* HfSi4Zr (space group P2/c): GGA-PBEsol E_f -0.64 eV atom⁻¹